We ran HSE on L12 Mn3Ge in Pm-3m (remark: doubtful; without LO-TO splitting) and found that its ω_max(Γ) is 227 cm⁻¹.